DFT results

r2SCAN run on PtInGa2 (Cmcm) finished: hyperbolic bandwidth = 0.00 eV, average imaginary part of the interband relative permittivity (800–2500 nm) = 39